{"formula": "amorphous SiO2 after drying, with 1.4 free OH/nm² and exposed, strained Si centers", "case": "Hf atom (bonded to 3 N and 5 C, and to O of the surface) of intact adsorbed HfCp(NMe2)3, at a coverage of 0.69/nm²", "xc": "HSE06 ΔSCF on r2SCAN+rVV10 geometries", "remark": "its lab check passed, but had no case like this; one small patch, and a learned potential made the glass; the surface is metastable, as it has a lower form; partly dissociated, with a bond stretched by over 18%; its calibration, in a metal, may not carry over; less sure for a transition metal in a compound", "Hf 4f7/2 core ionization energy (relative to the vacuum level of the surface with no adsorbate, calibrated using one experimental peak) [eV]": 22.40}
{"formula": "H–Si(110) (one Si–H bond per top-layer atom)", "case": "Hf atom (in Cl3Hf; bonded to 3 Cl, and to Si of the surface) of the adsorbed product of the step Si-H* + HfCl4 → Si-HfCl3* + HCl, at a coverage of 0.80/nm²", "xc": "HSE06 ΔSCF on r2SCAN+rVV10 geometries", "remark": "its lab check passed, but had no case like this; its calibration, in a metal, may not carry over; the product may have lower forms; less sure, as electrons probably drifted into a level that the hole pulls down; less sure for a transition metal in a compound", "Hf 4f7/2 core ionization energy (relative to the vacuum level of the surface with no adsorbate, calibrated using one experimental peak) [eV]": 21.73}
{"formula": "bare Ru(0001)", "case": "Hf atom (bonded to 3 N and 5 C) of intact adsorbed HfCp(NMe2)3, coverage 0.99 per nm²", "xc": "PBEsol ΔSCF on r2SCAN+rVV10 geometries", "remark": "its lab check passed, but had no case like this; its calibration, in a metal, may not carry over; less sure for a transition metal in a compound", "EB(Hf 4f7/2) (EF = 0, calibrated to one experimental line) [eV]": 15.59}
{"formula": "hydroxylated m-HfO2(-111) with terminal and bridging OH coverages of 2.3 and 2.3 nm⁻²", "case": "surface Hf atom (bonded to 6 O, and to O of the adsorbate; 1.6 Å below the adsorbate-free surface's top heavy atom) beside intact adsorbed benzaldehyde, at a coverage of 0.76/nm²", "xc": "HSE06 ΔSCF on r2SCAN+rVV10 geometries", "remark": "its lab check passed, but had no case like this; its calibration, in a metal, may not carry over; less sure for a transition metal in a compound", "Hf 4f7/2 core ionization energy (relative to the vacuum level of the surface with no adsorbate, calibrated using one experimental peak) [eV]": 21.65}
{"formula": "NH2/NH-terminated β-Si3N4(0001) with 6.0 NH2 nm⁻² and 6.0 NH nm⁻²", "case": "Hf atom (in C6H23HfN6Ti; bonded to 3 N, and to 4 N of the surface) of the adsorbed product of the step Hf-N-H* + Ti(NMe2)4 → Hf-N-Ti(NMe2)3* + HNMe2 (earlier: HfCl4 binds at N-H and loses Cl as HCl, then NH3 replaces the grafted group's Cl with NH2, releasing HCl (three times)), at a coverage of 0.67/nm²", "xc": "PBEsol ΔSCF on r2SCAN+rVV10 geometries", "remark": "its lab check passed, but had no case like this; its calibration, in a metal, may not carry over; the product may have lower forms; less sure for a transition metal in a compound", "Hf 4f7/2 core ionization energy (relative to the vacuum level of the surface with no adsorbate, calibrated using one experimental peak) [eV]": 18.73}
{"formula": "hydroxylated α-Al2O3(0001) slab carrying 15.3 bridging OH groups per square nanometer of surface", "case": "Hf atom (bonded to 4 O, and to O of the surface) of intact adsorbed Hf(OiPr)4, at a coverage of 0.73/nm²", "xc": "HSE06 ΔSCF on r2SCAN+rVV10 geometries", "remark": "its lab check passed, but had no case like this; its calibration, in a metal, may not carry over; less sure for a transition metal in a compound", "Hf 4f7/2 core ionization energy (relative to the vacuum level of the surface with no adsorbate, calibrated using one experimental peak) [eV]": 20.75}
{"formula": "p(2×2)-O/Ir(111) (0.25 ML, fcc hollow)", "case": "Hf atom (bonded to 3 N and 5 C, and to O of the surface) of intact adsorbed HfCp(NMe2)3, at a coverage of 0.98/nm²", "xc": "r2SCAN ΔSCF on r2SCAN+rVV10 geometries", "remark": "its lab check passed, but had no case like this; its calibration, in a metal, may not carry over; less sure for a transition metal in a compound", "EB(Hf 4f7/2) (EF = 0, calibrated to one experimental line) [eV]": 15.53}
{"formula": "AlN(0001) with 75% OH and 25% H2O on the top-layer Al sites", "case": "Hf atom (bonded to 4 Cl, and to 3 O of the surface) of intact adsorbed HfCl4, at a coverage of 1.00/nm²", "xc": "HSE06 ΔSCF on r2SCAN+rVV10 geometries", "remark": "its lab check passed, but had no case like this; the slab has an unscreened polarization field; the surface is metastable, as it has a lower form; the slab's own field lowers the top's lines by roughly 0.55 eV against the substrate's; its calibration, in a metal, may not carry over; at best metastable, as a reacted form is lower; a bond of the surface opens; less sure for a transition metal in a compound", "Hf 4f7/2 core ionization energy (relative to the vacuum level of the surface with no adsorbate, calibrated using one experimental peak) [eV]": 21.87}